Computed values

Within PBEsol + Boltzmann transport with a constant mean free path, orthorhombic CsHg$_2$ in Imma, No. 74 (r2SCAN-optimized geometry with lattice parameters a < b < c) (remark: the same calculation in r2SCAN missed its lab check) is found to have a single-band carrier concentration at 295 K from the absolute value of the mean R$_H$ of 3.56 ×10²² cm⁻³ and a carrier Hall mobility normalised to a mean free path of 1 nm at 295 K of 0.622 cm²/(V s). Within HSE06 + Boltzmann transport with a constant mean free path, Sc3NiC4 in Immm (r2SCAN structure, axes a < b < c) (remark: the same calculation in r2SCAN missed its lab check; the mean Hall coefficient's sign depends on the scattering that is assumed; so anisotropic that a polycrystal's value can lie far from the mean) is found to have a single-band carrier concentration at 295 K from the absolute value of the mean R$_H$ of 0.623 ×10²² cm⁻³ and a carrier Hall mobility normalised to a mean free path of 1 nm at 295 K of 3.04 cm²/(V s). tetragonal Hf$_2$Ge in I4/mcm, No. 140 (r²SCAN geometry) was studied in HSE06 + Boltzmann transport with a constant mean free path (remark: the same calculation in r2SCAN missed its lab check; so anisotropic that a polycrystal's value can lie far from the mean), where its single-band carrier concentration at 295 K from the absolute value of the mean R$_H$ equals 1.18 ×10²² cm⁻³ and its carrier Hall mobility normalised to a mean free path of 1 nm at 295 K equals 2.66 cm²/(V s). orthorhombic ScPtGe in Pnma, No. 62 (r²SCAN geometry, b < a < c setting) was studied in r2SCAN with spin–orbit coupling + Boltzmann transport with a constant mean free path (remark: the same calculation in r2SCAN missed its lab check; so anisotropic that a polycrystal's value can lie far from the mean), where its single-band carrier concentration at 295 K from the absolute value of the mean R$_H$ equals 2.51 ×10²² cm⁻³ and its carrier Hall mobility normalised to a mean free path of 1 nm at 295 K equals 1.30 cm²/(V s). Within r2SCAN + Boltzmann transport with a constant mean free path, tetragonal TlCu$_4$S$_3$ in P4/mmm, No. 123 (r²SCAN geometry) (remark: this method missed its lab check; so anisotropic that a polycrystal's value can lie far from the mean) is found to have a single-band carrier concentration at 295 K from the absolute value of the mean R$_H$ of 0.941 ×10²² cm⁻³ and a carrier Hall mobility normalised to a mean free path of 1 nm at 295 K of 2.34 cm²/(V s). Within PBEsol + Boltzmann transport with a constant mean free path, MoNiP in P-62m (r2SCAN structure) (remark: the same calculation in r2SCAN missed its lab check) is found to have a single-band carrier concentration at 295 K from the absolute value of the mean R$_H$ of 1.19 ×10²² cm⁻³ and a carrier Hall mobility normalised to a mean free path of 1 nm at 295 K of 3.23 cm²/(V s). Within HSE06 + Boltzmann transport with a constant mean free path, tetragonal HfV$_2$H$_4$ in I4$_1$/a, No. 88 (r²SCAN geometry) (remark: the same calculation in r2SCAN missed its lab check) is found to have a single-band carrier concentration at 295 K from the absolute value of the mean R$_H$ of 7.47 ×10²² cm⁻³ and a carrier Hall mobility normalised to a mean free path of 1 nm at 295 K of 0.562 cm²/(V s). Within PBEsol + Boltzmann transport with a constant mean free path, hexagonal LuNi$_4$B in P6/mmm, No. 191 (r²SCAN geometry) (remark: the same calculation in r2SCAN missed its lab check; so anisotropic that a polycrystal's value can lie far from the mean) is found to have a single-band carrier concentration at 295 K from the absolute value of the mean R$_H$ of 14.6 ×10²² cm⁻³ and a carrier Hall mobility normalised to a mean free path of 1 nm at 295 K of 0.287 cm²/(V s). Within r2SCAN + Boltzmann transport with a constant mean free path, α-NaHg (DFT-r2SCAN optimised structure, c$_0$ < a$_0$ < b$_0$) (remark: this method missed its lab check; so anisotropic that a polycrystal's value can lie far from the mean) is found to have a single-band carrier concentration at 295 K from the absolute value of the mean R$_H$ of 1.75 ×10²² cm⁻³ and a carrier Hall mobility normalised to a mean free path of 1 nm at 295 K of 1.98 cm²/(V s). Within r2SCAN + Boltzmann transport with a constant mean free path, TiOsP in P-62m (r2SCAN structure) (remark: this method missed its lab check; so anisotropic that a polycrystal's value can lie far from the mean) is found to have a single-band carrier concentration at 295 K from the absolute value of the mean R$_H$ of 1.62 ×10²² cm⁻³ and a carrier Hall mobility normalised to a mean free path of 1 nm at 295 K of 2.53 cm²/(V s). ZrIrSn in P-62m (r2SCAN structure) was studied in LAK + Boltzmann transport with a constant mean free path (remark: the same calculation in r2SCAN missed its lab check; so anisotropic that a polycrystal's value can lie far from the mean; numerically unsure, as it hardly conducts in one direction), where its single-band carrier concentration at 295 K from the absolute value of the mean R$_H$ equals 0.0976 ×10²² cm⁻³. monoclinic Ta$_2$Te$_3$ in C2/m, No. 12 (crystal structure from r²SCAN, cell edges b, c, a in order of increasing length) was studied in PBEsol + Boltzmann transport with a constant mean free path (remark: the same calculation in r2SCAN missed its lab check; without dispersion, so weakly bound layers or chains may lie too far apart; so anisotropic that a polycrystal's value can lie far from the mean), where its single-band carrier concentration at 295 K from the absolute value of the mean R$_H$ equals 0.535 ×10²² cm⁻³ and its carrier Hall mobility normalised to a mean free path of 1 nm at 295 K equals 2.11 cm²/(V s).